Simulation summary

free film of rock salt (Fm-3m) AlN, bare, from bulk and surface energies alone / r²SCAN+rVV10 (remark: this method missed its lab check; rough under about 2 nm) / thickness below which it is more stable than the wurtzite (P63mc) phase (at that phase's density): 0.74 nm